DFT results

amorphous Si3N4 with 4.3 NH2 and 4.3 NH per nm², reaction [C2H3O2]* + WF6 → F* + [C2H3O2]WF5 at a full inhibitor layer of acetic acid (bound by AcOH + NH2* → C2H3O2* + NH3; 4.3 per nm²), less one molecule per cell,, 1.16 nm² cell, gas at 10 Pa by transition-state theory on r2SCAN+rVV10 (remark: not checked against measurements; a higher saddle may lie on the way; an unconfirmed saddle; its edge-sharing tetrahedra may be unusually reactive; one patch of a glass that a learned potential made; the by-product is still bonded; the slab has a lower form; with estimated vibrations) → log10 of the net rate per site in s⁻¹, ignoring competing reactions (250 °C) -8.6, log10 of the net rate per site in s⁻¹, ignoring competing reactions (400 °C) -6.7, log10 of the net rate per site in s⁻¹, ignoring competing reactions (550 °C) -5.5
H interstitial near the SiO₂–Si(111) interface, 5.3 Å into the amorphous SiO2 from interface 2, bonded to 1 O at charge +1, bonded to 1 Si at charge -1 by HSE06 hybrid DFT (remark: one site in one model; this method missed its lab check) → isotropic H-1 hyperfine coupling of the atom with the most spin (charge state 0) 1464.3 MHz
Na–Ag pair (neutral atoms, isolated), lowest electronic state found, head-on collision, by centre-of-mass energy by scalar-relativistic MP2 (remark: not checked against measurements) → distance of closest approach (at 1 eV) 1.852 Å, distance of closest approach (at 3 eV) 1.711 Å, distance of closest approach (at 10 eV) 1.481 Å, distance of closest approach (at 30 eV) 1.245 Å, distance of closest approach (at 100 eV) 0.977 Å, distance of closest approach (at 300 eV) 0.728 Å
dissociative electron attachment to gas-phase ZrF₃Cl yielding ZrF₃⁻ + Cl by CCSD(T)//ωB97X-D3(BJ) (remark: not checked against measurements) → thermochemical threshold energy at 0 K 3.96 eV
HCl adsorption on Ge(100)-2×1 with a single H on each atom of every dimer, coverage 0.78 per nm², intact by r2SCAN+rVV10 → net Bader charge on the adsorbate -0.04 e, vacuum level shift on adsorption 0.10 eV
CH3 adsorbed on Si-terminated ZrSi2(021) (axes c < a < b) by optB88-vdW//rev-vdW-DF2 (remark: the same calculation in rev-vdW-DF2 missed its lab check) → adsorption energy (negative if bound) -2.76 eV, formation energy (against CH4(g) and H2(g)) -0.35 eV
Sc/Ta co-substituted Pca2₁ Hf₀.₅Zr₀.₅O₂ (Sc on 6.25% of cation sites, Ta on 6.25% of cation sites), stress-free, one quasi-random Hf14Zr14Sc2Ta2O64 cell by r2SCAN+rVV10 (remark: not checked against measurements) → lattice constant a 5.240 Å, lattice constant b 5.025 Å, lattice constant c 5.052 Å
the reaction SiBr3CH3* → SiBr3* + CH3* on Si-terminated NbSi2(10-12) by optB88-vdW//rev-vdW-DF2 (remark: the same calculation in rev-vdW-DF2 missed its lab check; only an estimate, as no saddle converged; further bonds break past the saddle) → activation barrier from the adsorbed reactant 1.33 eV, energy of the transition state relative to the gas-phase reactant 0.76 eV
Ru(0001) with one hcp-bound O atom per four top-layer Ru atoms (2×2 periodicity), C atom (bonded to 3 H and N; C-N 1.46 Å; one of 4 alike) of intact adsorbed ZrCp(NMe2)3, coverage 0.99 per nm² by RPBE ΔSCF on r2SCAN+rVV10 geometries (remark: not checked against measurements) → core-level C 1s binding-energy shift (relative to C bonded to 3 H and N in gaseous ZrCp(NMe2)3, after adding the adsorbate-free surface's work function) -0.43 eV
amorphous SiO2 with 4.1 OH per nm², octylphosphonic acid adsorbed, 2.90 nm² cell by transition-state theory on optB88-vdW//r2SCAN+rVV10 (remark: not checked against measurements; one patch of a glass that a learned potential made; the slab has a lower form) → Arrhenius activation energy of molecular desorption (250 °C) 1.94 eV, log10 of the rate constant of molecular desorption in s⁻¹ (150 °C) -1.9, log10 of the rate constant of molecular desorption in s⁻¹ (250 °C) 2.5, log10 of the rate constant of molecular desorption in s⁻¹ (350 °C) 5.5, log10 of the rate constant of molecular desorption in s⁻¹ (450 °C) 7.7
the gas-phase dissociation nBuSH⁺ → nPr⁺ (rearranged) + CH2SH, parent molecule: 1-butanethiol by ωB97M-V//ωB97X-D3(BJ) (remark: not checked against measurements) → dissociation energy at 0 K 1.62 eV
gas-phase dissociation AlMeF2 → AlF2 + CH3 by r2SCAN-D4//ωB97X-D3(BJ) (remark: not checked against measurements) → bond dissociation energy at 0 K 3.35 eV
(111) surface of iridium with 25% of its fcc hollows occupied by oxygen in a 2×2 superstructure, O atom (in C5MoO5; bonded to C; O-C 1.13 Å) of reacted Mo(CO)6 (split into C5MoO5 (on Ir and O) and CO (on Ir)), coverage 0.98 per nm² by RPBE ΔSCF on r2SCAN+rVV10 geometries (remark: not checked against measurements; other products may be lower; a charge-transfer final state, so the main line may lie higher) → core-level O 1s binding-energy shift (relative to O bonded to C in gaseous hexacarbonylmolybdenum, after adding the adsorbate-free surface's work function) -1.47 eV
an adlayer of PhEt on Mo(321), 1.67 nm² cell, PhEt: ethylbenzene by RPBE//rev-vdW-DF2 (remark: not checked against measurements; a forced packing, past saturation) → mean adsorption energy per adsorbate (negative if bound) (3.0 per nm²) 0.33 eV
wurtzite AlN with Er on 25% of the cation sites, stress-free, one quasi-random Al36Er12N48 cell, single domain by r2SCAN+rVV10 (remark: not checked against measurements) → piezoelectric constant e33 1.93 C/m², piezoelectric constant e31 -0.74 C/m², piezoelectric constant e15 -0.37 C/m², piezoelectric constant e31,f of a clamped film -1.63 C/m²
multilayer WS₂ (layers: 5, stacking: AbA CaC AcA CbC BcB), sites lettered from the bottom, anions in capitals by rev-vdW-DF2 with spin-orbit coupling (remark: not checked against measurements) → valence band maximum relative to the vacuum above (at Γ) -5.394 eV, share of the valence band maximum on layer 1 from the bottom 4 %, share of the valence band maximum on layer 2 from the bottom 18 %, share of the valence band maximum on layer 3 from the bottom 33 %, share of the valence band maximum on layer 4 from the bottom 35 %, share of the valence band maximum on layer 5 from the bottom 9 %
cubic C (Fd-3m), N-Si pair (N_C–Si_C), in its lowest form at each charge by DD-r2SCAN → lowest principal value of the elastic dipole (positive if it expands the crystal) (charge 0) 20.1 eV, middle principal value of the elastic dipole (positive if it expands the crystal) (charge 0) 23.5 eV, highest principal value of the elastic dipole (positive if it expands the crystal) (charge 0) 46.3 eV
tetragonal W₅Si₃ (I4/mcm), Si vacancy (V_Si), the 4a Si site by RPBE + defect scattering theory (remark: not checked against measurements; spin-orbit coupling would change it) → residual resistivity in the dilute limit (averaged over directions) 15.9 μΩ cm per at.%
wurtzite GaN doped with 16.7% Y on the cation sites, (0001) film at 0% biaxial strain, one quasi-random Ga40Y8N48 cell by DFT-LDA (remark: not checked against measurements) → longitudinal sound speed along c at open circuit 7.07 km/s
tetragonal (P42/nmc) ZrO₂ doped with Y on 6.25% of the cation sites, with compensating vacancies on 1.56% and uncompensated vacancies on 1.56% of the O sites, stress-free, one quasi-random Zr30Y2O62 cell by r2SCAN+rVV10 → volume per cation site 33.64 Å³
bare Si(100) showing the p(2×2) buckled-dimer structure, reaction SiMe3Cl → SiMe3* + Cl* (dissociative adsorption), 1.18 nm² cell by RPBE//r2SCAN+rVV10 (remark: not checked against measurements) → adsorption energy before reaction (negative if bound) 0.03 eV, reaction energy (from the separated reactants to the product) -1.24 eV, reaction energy (from the separated reactants to the product, at the best site found) -1.34 eV
attack by HF₂⁻(aq) on the SiON model cluster SiF₃-OSi(NH₂)₃ with rupture of the Si–O bond, 3 further explicit waters, etchant at 1 mol/L, associative path by ωB97M-V/SMD//B3LYP-D4 (remark: this method missed its lab check; no saddle was found, so a constrained structure stands in for it) → Gibbs energy of the first transition state relative to the separated reactants (Si-O forms and H transfer, 25 °C) 30.0 kJ/mol
rutile TiO2 (P42/mnm), interstitial Si by r2SCAN with HSE06 band edges (remark: a lower state may be missing; a further charge may be stable) → highest stable charge 4 e, lowest stable charge 2 e
one Ni atom on free-standing pristine monolayer 1H-MoSe2 by HSE06+rVV10 on r2SCAN+rVV10 geometries (remark: the same calculation in r2SCAN+rVV10 missed its lab check) → binding energy (at its deepest site, against the free atom, positive if bound) 1.97 eV, energy relative to the free atom (at the transition state for passing through) -0.60 eV
tantalum-doped 2H-MoSe₂ (P63/mmc) at a doping level of 6.7×10²⁰ atoms/cm³ (4.17% Mo-site substitution), bulk layered crystal, periodic array of neutral dopants, at the undoped r2SCAN+rVV10 lattice, no spin-orbit coupling by r2SCAN on r2SCAN+rVV10 geometries (remark: not checked against measurements) → number of free holes per dopant 1
gaseous SiH2(vinyl)⁺, singlet, cation of: dihydrido(vinyl)silicon by ωB97X-D3(BJ) → Hirshfeld charge on the Si atom 0.75 e, Hirshfeld charge on each lone H on the central Si 0.01 e, Hirshfeld charge on the vinyl ligand 0.23 e
gas-phase dissociative electron attachment e⁻ + ZnEtBr → ZnEt⁻ + Br by CCSD(T)//ωB97X-D3(BJ) (remark: not checked against measurements) → thermochemical threshold energy at 0 K 3.31 eV
Cl substituting for Ti at the coincidence interface of C54 TiSi2(001) with Ru(0001), substituting on the most open Ti site, one solute atom per 0.79 nm², matched at 1:3 surface cells, rotated by 29.9°, Ru strained by 2% and 1.4%, with a the shortest axis and c the longest by r2SCAN meta-GGA (remark: not checked against measurements; an idealized interface, with no sites tried inside the Ru) → segregation energy from a substitutional site in bulk TiSi2 (negative if bound) -0.68 eV
free-standing (110) slab of tetragonal (P42/nmc) ZrO₂ with 6 cation layers, indexed on a 3.6 × 3.6 × 5.2 Å cell, in-plane lattice relaxed, with areas as cut, bare by one-shot HSE06 on r2SCAN+rVV10 orbitals and geometries (remark: not checked against measurements; the k-mesh can miss a band edge) → electron affinity (from the bulk band edge, mean of both faces) 3.12 eV
wurtzite-type Al₀.₇₅Sc₀.₂₅N containing Zr at 6.25% of cation sites and charge-balancing cation vacancies at 2.08% of cation sites, stress-free, one quasi-random Al32Sc12Zr3N48 cell, single domain by r2SCAN+rVV10 (remark: not checked against measurements) → elastic constant C11 303 GPa, elastic constant C12 154 GPa, elastic constant C13 127 GPa, elastic constant C33 220 GPa, elastic constant C44 106 GPa
HN(CH₃)₂ bound to the (001) face of β-Mo₂N terminated by both molybdenum and nitrogen by r2SCAN+rVV10//rev-vdW-DF2 (remark: the same calculation in rev-vdW-DF2 missed its lab check) → adsorption energy (negative if bound) -1.63 eV, formation energy (against CH4(g), NH3(g) and H2(g)) 0.48 eV
4H-SiC (P63mc), Se on C's site, on the hexagonal site of C, net spin 0 μB at charge +2 and 1 μB at charge +1 by HISS + one-dimensional multiphonon theory with HSE06 coupling (remark: from an extrapolated curve; near or past the s-wave limit, so it only shows fast capture; such values missed their lab check badly, and real capture can be far faster) → direct multiphonon capture cross-section at 300 K (electron capture at charge +2) 1.7e-13 cm²